First-principles data

[optB86b-vdW] Ca2Mg3Ga (R-3m): density of electronic states g(E) within roughly 0.4 eV on either side of the Fermi level = 0.626 states/eV per atom
[GGA-PBEsol] AuAl7 (Fm-3m) (remark: doubtful): density of electronic states g(E) within roughly 0.4 eV on either side of the Fermi level = 0.376 states/eV per atom
[GGA-PBEsol] Ca4Au5Si3 (Cm), neutral Ca vacancy defect (Vac_{Ca}) (next to 7 Au, 4 Ca and 5 Si), 36-atom cell (remark: doubtful: the average over energy may be far from the value at the Fermi level itself, and can even change the other way): density of electronic states g(E) within roughly 0.4 eV on either side of the Fermi level = 0.370 states/eV per atom
[HSEsol] V5B2C (I4/mcm), neutral C-on-B antisite (C_{B}), 32-atom cell: density of electronic states g(E) within roughly 0.4 eV on either side of the Fermi level = 0.267 states/eV per atom
[r2SCAN+D3(BJ)] Ta3B2 (P4/mbm), Ag substituting for Ta (Ag_{Ta}) (6-fold site), 1 in 24: density of electronic states g(E) within roughly 0.4 eV on either side of the Fermi level = 0.290 states/eV per atom
[HSE12] Zr6VTe2 (P-62m), Br substituting for Te (Br_{Te}), 16.7% Br: density of electronic states g(E) within roughly 0.4 eV on either side of the Fermi level = 0.521 states/eV per atom
[HSE] Zr3Fe (P4/mmm): density of electronic states g(E) within roughly 0.4 eV on either side of the Fermi level = 0.797 states/eV per atom, electron spin polarization in an energy window around EF = -5.13 %, largest on-site spin moment = 1.968 μ_B
[HSE] ScCo2 (Fd-3m), neutral Co vacancy defect (Vac_{Co}), 24-atom cell (remark: doubtful: the cells may be in different spin or electronic states, so their differences needn't come from the stated change): density of electronic states g(E) within roughly 0.4 eV on either side of the Fermi level = 0.390 states/eV per atom, electron spin polarization in an energy window around EF = -8.63 %, total spin moment ms of the cell = 17.46 μ_B, largest on-site spin moment = 1.848 μ_B
[GGA-PBEsol] Sr2MoAlO6 (Fm-3m): density of electronic states g(E) within roughly 0.4 eV on either side of the Fermi level = 0.363 states/eV per atom, electron spin polarization in an energy window around EF = 47.15 %, largest on-site spin moment = 0.526 μ_B
[mBEEF] rock-salt gallium(II) telluride, N substituting for Te (N_{Te}), 1 in 16: density of electronic states g(E) within roughly 0.4 eV on either side of the Fermi level = 0.372 states/eV per atom
[GGA-PBEsol] Li2CuAs (P-3m1), Cd substituting for Li, 1 in 36: density of electronic states g(E) within roughly 0.4 eV on either side of the Fermi level = 0.087 states/eV per atom
[r²SCAN] W2Rh9Ga (P4/mmm), Zr substituting for W, 1 in 8: density of electronic states g(E) within roughly 0.4 eV on either side of the Fermi level = 0.666 states/eV per atom
[r²SCAN] Mg6ZnAl (P-6m2), neutral Al-on-Zn antisite (Al_{Zn}), 48-atom cell: density of electronic states g(E) within roughly 0.4 eV on either side of the Fermi level = 0.364 states/eV per atom
[GGA-PBEsol] Ba2LaTi2O7 (I4/mmm), neutral Ba vacancy, 24-atom cell: density of electronic states g(E) within roughly 0.4 eV on either side of the Fermi level = 0.000 states/eV per atom
[GGA-PBEsol] HfNb3Mo2N6 (P3m1): density of electronic states g(E) within roughly 0.4 eV on either side of the Fermi level = 0.404 states/eV per atom
[GGA-PBEsol] YbAs (Fm-3m), La substituting for Yb, 1 in 16: density of electronic states g(E) within roughly 0.4 eV on either side of the Fermi level = 4.985 states/eV per atom